HfRh₄Zn₂Ga [P4/mmm, No. 123]
functional: r2SCAN
density of states N(E) averaged over approximately EF ± 0.4 eV: 0.229 states/eV per atom

La₄GePTe₂ [P2/m, No. 10]
functional: LDA
density of states N(E) averaged over approximately EF ± 0.4 eV: 0.321 states/eV per atom